DFT results

When MgGdCo₄ in F4̄3m is calculated with WC (remark: not the ground state; doubtful: the average over energy may be far from the value at the Fermi level itself, and can even change the other way), the N(E) within ~0.2 eV of E_F is 1.398 states/eV per atom.
We ran GGA-PBEsol on RuCuAl₄ in P4/mmm (+1% biaxial strain in the (001) plane) and found that its theoretical E_gap is 0.00 eV.